{"formula": "single Fe adatom at a square-microfacet (A-type) step on the Pd(111) surface", "xc": "r2SCAN+rVV10", "remark": "the adatom is metastable, as it's lower once it enters or rearranges the surface; the slab's magnetism may be an artefact", "energy change on moving from the terrace to the foot of the step [eV]": -1.013}
{"formula": "single Mg adatom at a densely packed step edge of Au(100)", "xc": "RPBE", "energy change on moving from the terrace to the foot of the step [eV]": -0.224}
{"formula": "single Fe adatom at a densely packed step edge of Pt(100)", "xc": "PBEsol", "energy change on moving from the terrace to the foot of the step [eV]": -0.192}